Crystal	Symmetry	Theory	Result
Sr₇Pd₄O₁₅	Pc, monoclinic	r2SCAN	mean electron mass 6.20 m_e
Sc₆Zn₂CN	Fm3̄m, cubic	r2SCAN	electrons per atom (filled shells, Sc 3d) 1.8; band centre from the Fermi level (filled shells, Sc 3d) -1.62 eV; electrons per atom (filled shells, Zn 3d) 9.9; band centre from the Fermi level (filled shells, Zn 3d) -6.46 eV; electrons per atom (filled shells, C 2p) 3.6; band centre from the Fermi level (filled shells, C 2p) -2.48 eV
Cs₄Re₆(CN)₄S₉	P1̄, triclinic	r2SCAN+rVV10 shifted to the HSE06 gap	refractive index at long wavelengths 2.40; electronic permittivity 5.74; refractive index at 589 nm 2.68; birefringence at long wavelengths 0.158; birefringence at 589 nm 0.490; onset of direct absorption at 1 per μm 2.32 eV
La₃CuSiSe₇	P6₃, hexagonal	r2SCAN+rVV10	bulk over shear modulus 1.90; longitudinal sound speed 4.17 km/s; transverse sound speed 2.32 km/s; mean sound speed 2.58 km/s; Debye temperature 262 K; minimum lattice thermal conductivity 0.57 W/(m K)
Ti2MoNi9	P4/mmm	r2SCAN	unscreened plasma energy of free electrons 2.40 eV; least unscreened plasma energy over polarisations 1.45 eV; lowest plasmon 13.22 eV; sunlight absorbed by an opaque piece 36 %; daylight through a 10 nm film 8 %; width of hyperbolic range 0.00 eV
HfCuGa₅	P4/mmm, tetragonal	r2SCAN	states at the Fermi level 0.30 per eV per atom
Ti₂NbPd	P4/mmm, tetragonal	r2SCAN	volume 16.2 Å³/atom
TaNbFe₂	Fm3̄m, cubic	r2SCAN	bulk modulus 193 GPa
Sc₄PdGe₃	Pmm2, orthorhombic	r2SCAN	mean Bader basin volume (Sc) 11.8 Å³; mean Bader basin volume (Pd) 27.4 Å³; mean Bader basin volume (Ge) 26.3 Å³
NbGaSb	P4/nmm, tetragonal	r2SCAN	quadrupole coupling size (Ga) 30.3 MHz; highest NQR line (Ga) 15.2 MHz; field gradient Vzz (Sb) 8.02 ×10²¹ V/m²; field gradient's asymmetry (Sb) 0.00; quadrupole coupling size (Sb) 105 MHz; highest NQR line (Sb) 31.6 MHz
rubidium tetrafluoroaluminate	P4/mbm, tetragonal	r2SCAN shifted to the HSE06 gap	refractive index at 589 nm (across c) 1.42; refractive index at 589 nm (along c) 1.41
Y3PdO	Cmcm	r2SCAN	interband ε2 (0.5 eV) 59; interband ε2 (0.75 eV) 27; interband ε2 (1 eV) 21; interband ε2 (1.25 eV) 23; interband ε2 (1.5 eV) 21; interband ε2 (2 eV) 15
BiAlSe₂	R3̄m, rhombohedral	r2SCAN+rVV10	states at the Fermi level per eV per atom of its element (Bi 6s) 0.017; states at the Fermi level per eV per atom of its element (Bi 6p) 0.43; states at the Fermi level per eV per atom of its element (Al 3p) 0.007; states at the Fermi level per eV per atom of its element (Se 4p) 0.015
ScIr₂Sn₂	Pmmn, orthorhombic	r2SCAN	interband ε2 (3 eV) 13; interband ε2 (5 eV) 12
Ta₄V₃Rh	P4/mmm, tetragonal	r2SCAN	states at Fermi level with spin-orbit coupling 0.90 per eV per atom; cohesive energy with spin-orbit coupling 6.35 eV/atom
Sr₅Ge₂P	I4/mcm, tetragonal	r2SCAN	electrons outside the atoms per formula unit 0.34